C diffusion along the coincidence interface of Ru(0001) with two sheets of graphene, 13:16 surface unit cell match, twist angle 13.9°, graphene strain -1% and -1% / rev-vdW-DF2 (remark: the same calculation in r2SCAN missed its lab check; an idealized interface) / C interstitial migration barrier along [2-1-10]: 1.12 eV / C interstitial migration barrier along [01-10]: 1.12 eV
C diffusion along the coincidence interface of Ru(0001) with N-terminated WC-type TaN(0001), 16:13 coincidence cell, rotation angle 13.9°, TaN strained by 2.2% and 2.2% / GGA-PBEsol (remark: the same calculation in r2SCAN missed its lab check; an idealized interface) / C interstitial migration barrier along [2-1-10]: 1.65 eV / C interstitial migration barrier along [01-10]: 1.65 eV
diffusion of carbon in bulk copper / r²SCAN (remark: this method missed its lab check) / migration barrier of interstitial C: 1.16 eV